We ran HSE06 on a neutral O vacancy (site 3 of 4) in Cu2As2O7 (C2/c) (44-atom cell) (remark: not the ground state; doubtful: two programs disagree under PBEsol) and found that its net spin magnetic moment per cell is 8 Bohr magnetons.